| Compound | Symmetry | System | Method | Remark | Result | experiment |
|---|---|---|---|---|---|---|
| C10H8Br2Cl2N2Pt | P-1, triclinic | at 1 GPa | r2SCAN+D3(BJ) | - | a-axis length 3.789 angstrom; lattice parameter b 8.217 angstrom; c 10.02 angstrom; ρ 3.200 g/cm3; average nearest-neighbor distance 1.326 angstrom; minimum first-shell distance around C 1.080 angstrom | - |
| C22H14N2O2S | C2/c, monoclinic | +0.8% biaxial strain in the (100) plane | r2SCAN+D4 | - | calculated smallest direct gap 1.841 eV | - |
| TaRu7 | Fm-3m, cubic | - | SevenNet-0 (machine-learned potential) | - | aggregate compressional wave velocity VP 4.912 km s⁻¹; polycrystalline transverse sound velocity 1.482 km s⁻¹; Debye temperature from elastic constants 206.5 K | - |
| PdPtB | Fdd2, orthorhombic | - | HSE06 | doubtful: it includes the strain energy of another functional's geometry | ΔE relative to the Pmn21 configuration -14.13 meV per atom | - |
| NaO2Br | C2/c, monoclinic | - | HSE06 | - | calculated smallest direct gap 3.191 eV; harmonic average of the effective mass of holes over crystal directions 3.776 mₑ | - |
| Mg2Y2O5 | P6_3/mmc, hexagonal | - | r2SCAN | - | conduction-band effective mass 0.45 mₑ | - |
| BaAl2ZrO6 | R32, rhombohedral | at 3 GPa | PBEsol | - | conduction-band effective mass 1.71 mₑ | - |
| LaCuO3 | Ama2, orthorhombic | - | TM | doubtful: the cell isn't fully relaxed | ΔHf -2.10 eV atom⁻¹ | - |
| Ca3PbH2 | Cmcm, orthorhombic | - | LDA | doubtful: the gap is so narrow that the bands may be crossed or inverted | calculated smallest direct gap 0.034 eV | - |
| Y4Sb3Se | Pmm2, orthorhombic | - | r2SCAN | - | a-axis length 4.300 angstrom; lattice parameter b 7.334 angstrom; c 7.447 angstrom; ρ 5.655 g/cm3; average nearest-neighbor distance 3.073 angstrom | - |
| Sb3Ga3P2As4 | P3m1, trigonal | - | PBEsol | - | atomic volume 26.5 Å3/atom | - |
| Sr2CaRuO6 | I4/m, tetragonal | - | HSE12s | - | largest local spin magnetic moment μ_spin 1.248 μ_B | - |
| Ca2GeO4 | Ama2, orthorhombic | - | r2SCAN | - | ρ 3.831 g/cm3; average nearest-neighbor distance 1.903 angstrom; a-axis length 7.657 angstrom; lattice parameter b 8.597 angstrom; c 5.709 angstrom | Ca2GeO4 (γ, olivine type, Pnma): density = 3.53 g/cm³ |
| La2O2S | P-3m1, trigonal | on the lattice of Pr2O2S | HSEsol | - | calculated Eg 4.22 eV | - |
| MgHg2S3 | Cc, monoclinic | - | PBEsol | - | bulk modulus K 59 GPa | - |
| Co3GeSi | Cmcm, orthorhombic | no spin | LDA | - | calculated Eg 0.00 eV | - |